When ilmenite-type MnSnO3 (space group R-3) is calculated with PBEsol (remark: not the ground state), the net magnetic moment μ is 1.00 μB/atom.

We ran PBE on CuCo7 (space group P4/mmm) (biaxially strained by -1.5% in the (001) plane, cell otherwise fixed) and found that its net magnetic moment μ is 1.39 μB/atom.

When AgCrHfS4 (space group P2/m) (-0.8% uniaxial strain along [100]) is calculated with PBE, the net magnetic moment μ is 0.43 μB/atom.

We ran LDA (VWN) on Fe6Ga2C (space group P4/mmm) (-3.6% biaxial strain in the (100) plane) and found that its net magnetic moment μ is 0.99 μB/atom.

We ran PBEsol on TiFeO3 (space group R3c) (+2.25% biaxial strain in the (0001) plane, other dimensions held) and found that its net magnetic moment μ is 0.80 μB/atom.

When CaTiAsBr (space group Pmm2) is calculated with r²SCAN, the net magnetic moment μ is 0.50 μB/atom.

When CdNiGe2O4 (space group Cm) (on the lattice of CdSnGe2O4) is calculated with rev-vdW-DF2, the net magnetic moment μ is 0.23 μB/atom.

When EuBi3 (space group P4/mmm) is calculated with WC, the net magnetic moment μ is 0.00 μB/atom.

When CrCoCl3Br3 (space group R3) is calculated with LDA, the net magnetic moment μ is 0.37 μB/atom.

We ran PBEsol on β-CoAl and found that its net magnetic moment μ is 0.00 μB/atom.

We ran WC on L12 Fe3Ga (space group Pm-3m) (+3% uniaxial strain along [001], other dimensions held) and found that its net magnetic moment μ is 1.73 μB/atom.

When AgCu3Co2Bi2 (space group R3m) (cell parameters taken from AgCu3Co2Sn2) is calculated with PBEsol, the net magnetic moment μ is 0.10 μB/atom.